Simulation summary

crystal	symmetry	method	remark	mixing energy relative to InGa<sub>2</sub>AlO<sub>6</sub> and InSc<sub>2</sub>AlO<sub>6</sub> in the Cm structure [meV/atom]
AlGaScInO<sub>6</sub>	Cm, no. 8	LAK	doubtful: it includes the strain energy of another functional's geometry	-69.12